DFT results

compound	symmetry	system	theory	remark	result
α-Al2O3	R-3c	N on O's site next to interstitial H, charge 0, atom: Al with 5 O at 1.85 to 2.02 Å and 1 N at 1.88 Å, 1.9 Å from the defect	PBEsol ΔSCF on r2SCAN geometries	such values missed their lab check, which had only other elements	Al 2p binding energy shift with respect to the pristine bulk -0.38 eV
CH3C(C)CH2(ads) on Ru(0001)	-	-	optB88-vdW//rev-vdW-DF2	the same calculation in rev-vdW-DF2 missed its lab check	formation energy referenced to gas-phase CH4 and H2 2.66 eV
vanadium aluminium carbide (V2AlC)	P63/mmc	substitutional Si impurity at the vanadium site	optB86b-vdW on r2SCAN geometries	not checked against measurements	Si impurity formation energy, referenced to bulk Si and bulk V 2.73 eV
OH/H2O-terminated AlN(0001) (3:1 ratio, all topmost Al sites occupied)	-	etch step *Al + *OH + HF(g) + NH3(g) → *Al-F + H2O(g) + NH3(g) (HF turning OH into H2O, with NH3 as the proton's relay), computational cell spanning 1.00 nm² in the surface plane	rev-vdW-DF2//r2SCAN+rVV10	not checked against measurements; a barrierless path may exist; a higher saddle may lie on the way; other bonds change too; the polar slab has an unscreened field; the saddle covers only a later part of the step; the saddle covers only part of the step; the surface is metastable, as it has a lower form	reverse barrier from the adsorbed products 0.63 eV
wurtzite ZnO with Li on 25% of the cation sites and Ga on 25% of the cation sites	-	stress-free, one quasi-random Zn24Li12Ga12O48 cell	r2SCAN+rVV10	not checked against measurements	kt² 10.6 %
amorphous In-Ga-Zn oxide (In:Ga:Zn = 4:2:3)	-	O atom (bonded to 1 In and 3 Zn; 2.89 Å from the defect) at an O vacancy holding two H (charge +2; as one H on metal and a hydroxyl; the missing O was bonded to 3 In and 1 Zn; nearest metals In at 2.0 Å, Zn at 2.1 Å, In at 2.3 Å, In at 2.7 Å and Ga at 3.1 Å)	HSE06 on r2SCAN geometries	such values missed their lab check; a learned potential made the glass	C_Q(¹⁷O) 2.27 MHz
amorphous InGaZnO4 of low density (5.24 g/cm³)	-	O atom (neighbours Ga at 1.93 Å (which has 4 O), Zn at 1.97 Å (4 O), Zn at 2.01 Å (4 O), In at 2.33 Å (4 O); 3.27 Å from the defect) at an O vacancy holding one H (charge 0; as H on metal; the missing O was bonded to 1 In, 1 Ga and 1 Zn; nearest metals Ga at 1.9 Å, Zn at 2.3 Å, In at 2.3 Å, Zn at 2.7 Å and In at 3.2 Å)	HSE06 on r2SCAN geometries	not checked against measurements; a learned potential made the glass; it may ionize in a larger cell; this form is never the stable one in HSE06	¹⁷O isotropic hyperfine coupling constant -121 MHz; ¹⁷O hyperfine coupling Axx (smallest-magnitude principal value) -107 MHz; principal ¹⁷O HFCC (middle in magnitude) -108 MHz; ¹⁷O HFC tensor principal value of greatest magnitude -147 MHz
perovskite SrTiO3 with 1 La for Sr and 1 Ga for Ti in 8 formula units	-	one quasi-random cell, stress-free, space group P1	r2SCAN+rVV10	not checked against measurements; its symmetry isn't settled	mean Ga–X distance (X = bonded atom) 1.977 Å; shortest Ga–X bond (X = any bonded atom) 1.969 Å; effective number of nearest neighbors around Ga 6; maximum displacement d_max of Ga from its ideal site 0.02 Å; maximum displacement d_max of O from its ideal site 0.29 Å
α-cristobalite SiO2(101) (4.9 single silanols per nm²) with adsorbed Pt(PF3)4	-	intact molecule, surface coverage 0.61 nm^-2	r2SCAN+rVV10	this method missed its lab check	E_slab+ads − E_slab − E_ads,free -0.73 eV
Al–N(CH3)2 bond cleavage in Al(N(CH3)2)(Cp)* to give Al(Cp)* and N(CH3)2* on the Al/Sc-terminated (111) surface of Al3Sc	-	-	rev-vdW-DF2	this method puts whole depositions too far uphill	ΔE of reaction with adsorbates at infinite separation 0.28 eV
D0a Ni3Mo	-	r²SCAN geometry, a < c < b setting	LAK + Boltzmann transport with a constant mean free path	the same calculation in r2SCAN missed its lab check; a component's sign depends on the scattering that is assumed; so anisotropic that a polycrystal's value can lie far from the mean	weak-field ordinary Hall coefficient at 295 K with the magnetic field along the a axis 0.366 ×10⁻¹⁰ m³/C; initial slope dρ_H/dB of the ordinary Hall resistivity for B ∥ b at 295 K (negative if electron-like) 1.50 ×10⁻¹⁰ m³/C; ordinary part of the weak-field Hall coefficient at 295 K for H//c (RH < 0 if electron-like) -0.067 ×10⁻¹⁰ m³/C; low-field ordinary Hall constant at 295 K, averaged over field directions (positive if hole-like) 0.600 ×10⁻¹⁰ m³/C
bare W(110) surface	-	ordered monolayer of the carboxylic acid C11H5F17O2 (R-COOH → RCOO* + ½ H2, R = 1H,1H,2H,2H-perfluorodecyl)	BEEF-vdW on rev-vdW-DF2 geometries	this kind of calculation missed its lab check; at one density or more, a carboxylate has bent over, and binds through its carbon too	most stable coverage by energy per molecule (among 2.36, 2.83 and 3.54) 2.83 molecules/nm²
gas-phase reaction Ta(NtBu)(OH)3 → Ta(NtBu)(OH)2 + OH	-	-	r2SCAN-D4//PBE0-D3(BJ)	not checked against measurements	enthalpy of bond dissociation at 298 K 516.3 kJ/mol
gaseous GeH2MeCl	-	name: chloro(methyl)germane	ωB97X-D3(BJ)	-	ZPVE 1.480 eV; min. harmonic vib. freq. 138 cm^-1; max. harmonic vib. freq. 3176 cm^-1
baddeleyite-type hafnium dioxide	-	H–H defect pair (H_i–H_i), spin magnetic moments of 0 and 1 μB in charge states 0 and -1, respectively	DD-r2SCAN	one charge is never the lowest (negative U); one vibration describes it poorly; from an extrapolated curve; such barriers missed their lab check, and real ones can be far lower	non-radiative electron-capture barrier by Marcus theory, starting from charge state 0 0.12 eV
gas-phase dissociative ionization e⁻ + Li(dmae) → Li + dmae⁺ (rearranged) + 2 e⁻	-	dmae: 2-dimethylaminoethoxo	ωB97M-V//ωB97X-D3(BJ)	not checked against measurements	0 K thermochemical threshold energy 9.10 eV
β-Si3N4 (0001) surface with NH2 and NH densities of 6.0 and 6.0 nm⁻², respectively	-	reaction N-H* + Si(nPr)Cl3 → N-Si(nPr)Cl2* + HCl (first ligand exchange), cell cross-section 1.50 nm² parallel to the surface	transition-state theory on HSE06-D3(BJ)//r2SCAN+rVV10	r2SCAN+rVV10 missed its lab check on barriers	common logarithm of the rate constant in s⁻¹ for the adsorbed reactant to cross the barrier at 300 °C 7.3; common logarithm of the rate constant in s⁻¹ for the adsorbed reactant to cross the barrier at 400 °C 8.0
Mg in the Σ = 5 (310) symmetric tilt boundary of fcc Cu, tilt axis [001]	-	with 1.24 solute atoms per square nanometre	RPBE	the same calculation in r2SCAN missed its lab check	solute segregation energy from its most stable site in bulk Cu to the most favourable segregation site (negative for exothermic segregation) -0.79 eV
gaseous GaCl3(PH3)	-	name: trichloro(phosphine)gallium	ωB97M-V//ωB97X-D3(BJ)	not checked against measurements; DFT may falsely share the charge between the ion's pieces	adiabatic ionisation energy (cation relaxes to weakly associated fragments) 9.78 eV
reaction of H3O⁺(aq) with the HfO2 model cluster Hf(OH)3-OHf(OH)3 that hydrolyzes the Hf–O bond	-	3 additional explicit water molecules, 1 M etchant, hydrolysis	PBE0-D3(BJ)/SMD//B3LYP-D4	this method missed its lab check; the change with temperature is unreliable; the metal has fewer neighbors than in many solids, so may react far more easily than its film; the metal may hold too few waters; ωB97M-V's barriers on metals are below measured ones; forms with a further bridge, which can be much lower, were left out	log10(k_Eyring/s⁻¹) per bond at 80 °C with 1 mol/L etchant 3.7; log10(k_Eyring/s⁻¹) per bond at 160 °C with 1 mol/L etchant 5.1
Ru at the coincidence interface of Cu(111) with Ru(0001)	-	A = 0.72 nm² per solute, coincidence lattice of 13:12 surface meshes, azimuthal rotation 16.1°, Ru strained by -2.7% and -2.7%	DFT-PBEsol	not checked against measurements; an idealized interface, with no sites tried inside the Ru	solute binding energy at the most stable site relative to a substitutional site in bulk Cu, negative if bound -0.43 eV
Rh interstitial in a-Si3N4	-	charge 0 e, most stable site in each amorphous cell, cell-averaged	DFT-r2SCAN	not checked against measurements; a learned potential made the glass; the guest binds to a flaw of the glass in some cells	solution energy relative to bulk Rh 1.57 eV; solution energy (atomic Rh reference) -3.83 eV
dissociation of adsorbed CH2C(O)CHCC into adsorbed CCCHCO and CH2 on the Si-terminated CoSi2(111) surface	-	-	optB88-vdW//rev-vdW-DF2	the same calculation in rev-vdW-DF2 missed its lab check	activation energy from the adsorbed reactant 1.38 eV
diamond cubic elemental silicon	Fd-3m	As at an interstitial site, spin magnetic moments of 0 and 1 μB in charge states +1 and 0, respectively	DD-r2SCAN	-	configuration coordinate displacement ΔQ for the +1/0 transition 7.15 amu^½ Å; largest atomic displacement between the +1 and 0 charge states 0.67 Å